Calculated properties

tetragonal (P42/nmc) Hf0.75Zr0.25O2 with Ba on 6.25% of the cation sites and compensating vacancies on 3.12% of the O sites, stress-free, one quasi-random Hf23Zr7Ba2O62 cell
functional: DFT (PBEsol)
remark: the same calculation in r2SCAN+rVV10 missed its lab check; the tetragonal cell is distorted, and is tetragonal only on average; linear only in small fields
⟨ε^S⟩, static relative permittivity: 29.8
smallest eigenvalue of the static ε$_{r}$ tensor at zero strain change: 24.7
middle principal static relative permittivity at fixed strain: 29.7
largest eigenvalue of the static dielectric tensor at fixed strain: 35.0

gaseous AsH2(NEtMe), name: (ethylmethylamino)arsine
functional: binary-encounter-Bethe (BEB) theory on G0W0 levels//ωB97X-D3(BJ)
remark: not checked against measurements
σ$_{ion}$ (total, electron impact, 70 eV): 16.3 Å²
σ$_{ion}$ (total, electron impact, 100 eV): 15.6 Å²
σ$_{ion}$ (total, electron impact, 200 eV): 12.1 Å²
σ$_{ion}$ (total, electron impact, 500 eV): 6.96 Å²
σ$_{ion}$ (total, electron impact, 1000 eV): 4.18 Å²